Computed values

Formula	Space group	System	Method	Remark	Result
Rh(111) with a terrace F coverage of 4.0 nm⁻²	-	etch step *RhF2 + *F → RhF3(g) (the Rh is an adatom, and takes F from the terrace), 0.99 nm² surface cell	RPBE//r²SCAN+rVV10	not checked against measurements; its electronic state is in doubt; r2SCAN+rVV10's magnetism here may be an artefact	E_a 0.42 eV; energy barrier of the back reaction from an intermediate 0.04 eV
iridium	Fm-3m	freestanding 1.77-nm-thick (110)-oriented thin film, 13-layer slab	r2SCAN	this method missed its lab check on elements' work functions	work function 4.93 eV
wurtzite-type GaN doped with beryllium on 4.17% of the cation sites and oxygen on 4.17% of the anion sites	-	fully relaxed Ga46Be2N46O2 supercell, one special quasi-random structure	r2SCAN	not checked against measurements	electromechanical coupling coefficient k_t² 1.6 %
F on O's site in amorphous In-Ga oxide (In:Ga = 2:1)	-	at an O site originally bonded to In at 2.16 Å, In at 2.17 Å, In at 2.25 Å, In at 2.30 Å, Fermi level at the conduction band minimum, against ½F2 and ½O2	DD-PBE0	a learned potential made the glass; not checked against measurements; one site in one model; may include the glass's own relaxation	E_form, charge state +1 -0.93 eV
the aqueous cleavage of the Si-N bond of SiH3-NHSiH3 (a cluster model of hydrogen-rich nitride or polysilazane) by OH⁻	-	3 further explicit waters, etchant at 1 mol/L, associative path	ωB97M-V/SMD//B3LYP-D4	this method missed its lab check; the change with temperature is unreliable; ωB97M-V's Si-N barriers are far below those from measured etch rates	Gibbs free energy of activation ΔG‡ at 80 °C for the greatest climb from the reactants or any previously reached minimum 52.9 kJ/mol; log10 of the Eyring rate constant per bond (s⁻¹) at 80 °C and 1 M etchant 5.0
amorphous hydrogenated silicon carbonitride (a-SiCN:H) containing 21 at.% hydrogen (Si46N32C26H28 model)	-	reaction Si-C + NH3 → Si-NH2 + H-C of one molecule with one Si-C bond, attack on Si bonded to 2 N and 2 C, cleaving one 1.91 Å bond to C that carries 1 H and 3 Si, at 84°, 114° and 122° to that bond, site chosen for low product energy	PBE0-D3(BJ) on r²SCAN+rVV10 geometries	the same calculation in r2SCAN+rVV10 missed its lab check on reaction energies; the glass is a bond-switching model; this glass's gap and easiest reactions may be those of defects	energy change on reaction, starting from the free gas and the gas-free glass (negative when favoured) -1.18 eV
the reaction Mo(NH2)Br3* → Mo(HBr)(NH)Br2* on Mo/N-terminated β-Mo2N(001)	-	-	rev-vdW-DF2	-	d(N–H) at the transition state for the bond being cleaved 1.84 Å; length of the forming Br-H bond in the transition state 1.50 Å; transition-state imaginary-mode wavenumber with immobile slab atoms, sign dropped 123 cm^-1; q_ads(TS), net Bader charge -0.84 e; ZPE correction to E_a,fwd -0.21 eV
amorphous In-Zn oxide (In:Zn = 1:5)	-	H on metal at interstitial H (charge -1)	LAK on r²SCAN geometries	such values missed their lab check, which had only other elements; a learned potential made the glass; most sites probably have a lower form	²H nuclear quadrupole coupling constant C_Q (mean absolute value, 8 sites) 0.059 MHz; minimum magnitude of the ²H quadrupolar coupling constant C_Q over 8 sites 0.048 MHz; maximum magnitude of the ²H quadrupolar coupling constant C_Q over 8 sites 0.079 MHz; 1σ width of the distribution of ²H quadrupolar coupling (C_Q) magnitudes over 8 sites 0.011 MHz
MeNH2 adsorbed on Si0.5Ge0.5(100)-(2×1), with one H on each dimer atom	-	coverage 0.82 per nm², intact	r²SCAN+rVV10	one random arrangement of the alloy	adsorption-induced deformation energy of the surface 0.02 eV; deformation energy of the adsorbate 0.00 eV; ΔE_int of the deformed adsorbate and slab -0.33 eV; ΔE_c,nl on adsorption (nonlocal dispersion term) -0.17 eV
single gas-phase pair of neutral Tc and Tl atoms	-	lowest electronic state found, unrestricted calculation	scalar-relativistic ωB97M-V	unlike r2SCAN's	net number of unpaired electrons at 0.5 Å 0.00; net number of unpaired electrons at 1.1 Å 0.00; net number of unpaired electrons at 1.5 Å 0.00
pristine Cu(111)	-	reaction Ru(EtCp)2 → C14H17Ru* + H* (by C-H scission; Ru(EtCp)2 = bis(ethylcyclopentadienyl)ruthenium) at a full inhibitor layer of 3-hexyne (bound by hexyne → C6H9* + ½ H2; 2.7 per nm²), 1.48 nm² supercell	r²SCAN+rVV10	not checked against measurements; the inhibitors move aside, over an unknown barrier	E(adsorbed products) − E(separated reactants) 0.37 eV
AlMe2Cl adsorbed on InP(100)-(2×2), ending in P dimers with one H each	-	coverage 0.72 per nm², intact	r²SCAN+rVV10	at best metastable, as a reacted form is lower in r2SCAN+rVV10	sum of the net atomic Bader charges over the adsorbate -0.03 e; VL shift upon adsorption 0.26 eV
BPSG with an atomic ratio B:P:Si = 3:2:14 (modeled as Si28B6P4O75)	-	reaction B-O + NH3 → B-NH2 + H-O of one molecule with one B-O bond, for cleavage of one typical 1.37 Å bond between the B under attack (bound to 3 O) and the departing O (bound to 1 B and 1 Si, bond angle 138°)	PBE0-D3(BJ) on r²SCAN+rVV10 geometries	the same calculation in r2SCAN+rVV10 missed its lab check on reaction energies; the glass is a bond-switching model	energy change on reaction, starting from the free gas and the gas-free glass (negative when favoured) 0.27 eV
Mg/O co-substituted B1-GaN (Mg on 4.17% of cation sites, O on 4.17% of anion sites)	-	fully relaxed Ga46Mg2N46O2 supercell, one special quasi-random structure	r²SCAN+rVV10	-	ECN of Ga 6.0; average bond length of Ga 2.103 Å; ECN of Mg 6.0; average bond length of Mg 2.160 Å; ECN of O 6.0; average bond length of O 2.157 Å
gas-phase dissociative electron attachment e⁻ + Hthd → (CH3)2CC(OH)CHC(O)C(CH3)3⁻ + CH3	-	parent molecule: 2,2,6,6-tetramethyl-3,5-heptanedione (enol)	PBE0-D3(BJ)//ωB97X-D3(BJ)	not checked against measurements	thermochemical reaction threshold ΔE(0 K) 1.19 eV
thermal atomic layer deposition of NbSi2 from Nb(CH3O)5, followed by SiH4 and then H2, on the Si-terminated NbSi2(10-12) surface	-	doses: 10 Pa for 2 s then 100 Pa for 10 s then 100 Pa for 10 s, with 5 s purges	a mean-field microkinetic model on r²SCAN+rVV10//rev-vdW-DF2 (worse than guessing on published processes)	this model missed its lab check; growth from the precursor alone may be false; the model has no sink for the precursor's carbon, so any that stays limits growth; saturation is unsure, as dense layers rebuild the surface; no growth of NbSi2, with solid SiO2 favoured; that may be false, as this functional puts deposition too far uphill	net Nb growth per cycle at 100 °C 0.050 atoms/nm²; net Si growth per cycle at 100 °C 0.099 atoms/nm²
gas-phase bond cleavage in MoOF3⁻ yielding MoF3 + O⁻	-	-	ωB97M-V//ωB97X-D3(BJ)	not checked against measurements	dissociation energy at 0 K 6.71 eV
gaseous S(OEt)2	-	-	PBE0-D3(BJ)	-	total dipole moment 1.53 D; HOMO eigenvalue -6.22 eV; calculated E_gap (HOMO-LUMO) 6.07 eV; zero-point energy (ZPE) 373.5 kJ/mol; standard-state entropy at 298 K 394 J/(mol K); strongest IR band position (harmonic) 1062 cm^-1
SrAg	Pnma	structure optimized with r2SCAN, axes chosen so that a > c > b	PBEsol	-	areal ballistic conductance for transport normal to the (001) plane 0.278 ×10¹⁵ S/m²; areal ballistic conductance for transport normal to the (100) plane 0.334 ×10¹⁵ S/m²; areal ballistic conductance for transport normal to the (010) plane 0.366 ×10¹⁵ S/m²; areal ballistic conductance for transport normal to the (110) plane 0.387 ×10¹⁵ S/m²; areal ballistic conductance for transport normal to the (101) plane 0.286 ×10¹⁵ S/m²; areal ballistic conductance for transport normal to the (011) plane 0.346 ×10¹⁵ S/m²
hydrolysis of the Ge-Ge bond in GeH2(OH)-GeH3 (a cluster model of germanium) in aqueous solution	-	pure water, 3 explicit water molecules added, direct reaction, no adduct formed	LC-ωPBE-D3(BJ)/SMD//B3LYP-D4	this method missed its lab check; the change with temperature is unreliable; ωB97M-V's barriers for Ge and SiGe are far above those from measured etch rates	log10 of the pseudo-first-order Eyring rate constant per bond in s⁻¹ at 80 °C in pure water -12.0; log10 of the pseudo-first-order Eyring rate constant per bond in s⁻¹ at 160 °C in pure water -8.9
TiO2 in the rutile structure	-	(111) film at -3% biaxial strain, space group Cm, the ideal rutile cell's axes a ≤ b, single domain at 0 K and fixed strain	r²SCAN+rVV10 with PBEsol's Born charges and ε∞	this method missed its lab check; functionals disagree on how polar it is; seems to include a switch that may be irreversible; the cell is polar, so this may be a frozen ferroelectric's response; r2SCAN+rVV10 missed a lab check of how strain shifts anatase's soft mode; undoped rutile TiO2 comes out much too soft	out-of-plane ΔP at 1 MV/cm (softer polarity) 37.58 μC/cm²; energy-storage density W at 1 MV/cm normal to the film in the softer sense 6.28 J/cm³
a 3-atom Ag cluster on α-cristobalite SiO2(101) with 4.9 F per nm²	-	unreacted with the surface	rev-vdW-DF2	the same calculation in r2SCAN+rVV10 missed its lab check	energy of the heaped or upright form less the flat-lying form 0.02 eV
amorphous In-Ga oxide (In:Ga = 3:1)	-	O atom (neighbours Ga at 1.82 Å (which has 4 O), In at 2.10 Å (6 O), In at 2.21 Å (6 O); 2.4 Å from the defect) at interstitial H (charge -1; as H on metal; nearest metals In at 1.8 Å, In at 2.0 Å, Ga at 2.4 Å, In at 2.9 Å and In at 3.5 Å)	LAK ΔSCF on r²SCAN geometries	not checked against measurements; a learned potential made the glass; usually not the lowest form at this charge; includes a lasting rearrangement of the glass; without the cell's charged background, about 0.2 eV higher per unit of positive charge	O 1s chemical shift in binding energy, referenced to the average of all O sites in the defect-free film -0.05 eV
amorphous Ga2O3	-	O atom (neighbours Ga at 1.77 Å (which has 4 O), Ga at 1.94 Å (3 O), Ga at 1.95 Å (6 O); 3.23 Å from the defect) at an O vacancy (charge 0; the missing O was bonded to 3 Ga; nearest metals Ga at 1.7 Å, Ga at 1.9 Å, Ga at 3.1 Å, Ga at 3.2 Å and Ga at 3.7 Å)	HSE06 ΔSCF on r²SCAN geometries	not checked against measurements; a learned potential made the glass; includes a lasting rearrangement of the glass	O 1s chemical shift in binding energy, referenced to the average of all O sites in the defect-free film -0.89 eV
the gas-phase dissociation AsH2(NEt2)⁻ → AsH2 + NEt2⁻	-	-	ωB97M-V//ωB97X-D3(BJ)	not checked against measurements; the ion is at best metastable	dissociation energy at 0 K 0.89 eV
interstitial H in amorphous In-Zn oxide (In:Zn = 1:1)	-	162-atom sample no. 3, Fermi level at the conduction band minimum, against ½H2	HSE06 (relaxed in HSE06)	a learned potential made the glass; the activation energy is too high, to judge by measurements	sum of the lowest formation energy and the long-range migration barrier, charge +1 -0.19 eV
HfO2:(La,F) in the polar Pca2₁ phase, 3.12% cation-site La and 1.56% anion-site F	-	fully relaxed, one Hf31LaO63F SQS, lowest unconstrained polarization switching pathway found for 32 f.u.	LDA	not checked against measurements	transition-state energy for polarization switching, relative to the initial polar state 60.1 meV per formula unit
TiO2:Bi (rutile, 2 Bi_Ti + 1 V_O in 8 f.u.)	-	minimum-energy configuration among those examined, no residual stress, sp. gr. Cm, rutile parent-cell axes (a ≤ b)	PBEsol	not checked against measurements; the cell is polar, so this may be a frozen ferroelectric's response; undoped rutile TiO2 comes out much too soft; includes local shifts around the defects	formal-charge ionic polarization 18.4 μC/cm²
the reaction CNH* → NH* + C* on Mo(110)	-	-	harmonic transition-state theory on r²SCAN+rVV10//rev-vdW-DF2	the same calculation in rev-vdW-DF2 missed its lab check on barriers	log₁₀ of the forward rate constant k_f (s⁻¹) at 200 °C 2.9; log₁₀ of the forward rate constant k_f (s⁻¹) at 300 °C 4.7; log₁₀ of the forward rate constant k_f (s⁻¹) at 400 °C 6.0; 300 °C reverse rate constant per site at unit coverages, log10(k/s⁻¹) -5.7
cerium-doped Hf0.5Zr0.5O2, antipolar orthorhombic phase (Pbca), dopant concentration 6.25% of cation sites	-	epitaxial constraint: polar phase (111), biaxial strain -3%, orientation of lowest energy for this phase, 1 SQS, Hf15Zr15Ce2O64	r²SCAN+rVV10	not checked against measurements	shortest edge length of the pseudo-cubic unit cell 4.997 Å; intermediate pseudocubic lattice parameter 5.036 Å; max(a_pc, b_pc, c_pc) 5.198 Å
4H-carborundum	-	phosphorus–carbon defect pair (P_Si–C_i), 4H polytype, charge 0, spin 1/2, on the hexagonal site of Si, about Cs symmetry, nucleus: C with 1 C at 1.40 Å and 3 Si at 1.83 to 1.88 Å, 1.4 Å from the atom with the most spin	DD-PBE0 on HSE06 geometries	-	carbon-13 contact hyperfine coupling -5.00 MHz; dipolar part of the ¹³C hyperfine interaction, (A∥ − A_iso)/2 12.1 MHz; site spin magnetisation (Voronoi-cell integration) 0.123 electrons
an adatom of S on the S face on free-standing monolayer MoSSe (Janus 2H)	-	-	r²SCAN+rVV10	not checked against measurements	binding energy of the free neutral atom to the sheet (positive if bound) 2.03 eV